DFT results

We ran r²SCAN on a single O atom inserted into amorphous Ru₅₀Ti₅₀ (not ZPE-corrected, lowest-energy site of one cell, surrounding Ti atoms at 1.94, 1.95, 1.97 and 1.98 Å) (remark: not checked against measurements; a learned potential made the glass) and found that its solution energy at the most stable site (per atom, from triplet O2 gas) is -4.63 eV.

When a single C atom inserted into amorphous Ta₅₀N₃₂O₁₈ (mean of the supercells, without zero-point correction) is calculated with RPBE on rescaled r2SCAN geometries (remark: not checked against measurements; a most stable site has a host atom moved to another place, and a lower one may have been missed; a cell of the glass isn't fully settled; a learned potential made the glass), the solution energy at the most stable site (per atom, from diamond) is -0.95 eV.

We ran r²SCAN on a single C atom inserted into amorphous Ta₇₅Si₂₅ (single model cell, deepest site, distances to Ta of 2.15, 2.16, 2.17, 2.18, 2.28, 2.36 Å, excluding zero-point vibrations) (remark: not checked against measurements; the glass itself settled at a site, which makes this unsure; a most stable site has a host atom moved to another place, and a lower one may have been missed; a learned potential made the glass) and found that its solution energy at the most stable site (per atom, from diamond) is -1.94 eV.

We ran r²SCAN on an extra Br atom in amorphous W2N (mean over cells, without zero-point energy) (remark: not checked against measurements; the glass itself settled at a site, which makes this unsure; a most stable site has a host atom moved to another place, and a lower one may have been missed; a site's energy may be too low, if the glass itself settled; a learned potential made the glass) and found that its solution energy at the most stable site (per atom, from Br2 gas) is 0.93 eV.

We ran PBEsol on rescaled r2SCAN geometries on a single Cl atom inserted into amorphous Ti₄₂C₁₇N₄₁ (most favorable site in a single supercell, 2.36, 2.37 and 2.44 Å from nearby Ti atoms, zero-point energy not included) (remark: not checked against measurements; a site's energy may be too low, if the glass itself settled; a most stable site has a host atom moved to another place, and a lower one may have been missed; a learned potential made the glass) and found that its solution energy at the most stable site (per atom, from Cl2 gas) is -2.06 eV.

When a single O atom inserted into amorphous Ni₅₅W₄₅ (one amorphous cell, energetically most favourable site, W 2.02 Å, W 2.07 Å, W 2.09 Å, W 2.12 Å, W 2.20 Å nearby, zero-point energy excluded) is calculated with r²SCAN (remark: not checked against measurements; a learned potential made the glass), the solution energy at the most stable site (per atom, from triplet O2 gas) is -2.35 eV.

We ran PBEsol on rescaled r2SCAN geometries on an extra O atom in amorphous Pd80Si20 (in one cell, at the most stable site, with nearby atoms Si 1.66, Pd 2.29, Pd 2.38, Pd 2.39 Å away, without zero-point energy) (remark: not checked against measurements; a learned potential made the glass) and found that its solution energy at the most stable site (per atom, from triplet O2 gas) is -0.62 eV.

When a single H atom inserted into amorphous Ti₄₇N₃₃O₂₀ (not ZPE-corrected, lowest-energy site of one cell, surrounding Ti atoms at 2.00, 2.00, 2.02 and 2.40 Å) is calculated with PBEsol on rescaled r2SCAN geometries (remark: not checked against measurements; a learned potential made the glass), the solution energy at the most stable site (per atom, from H2 gas) is -0.75 eV.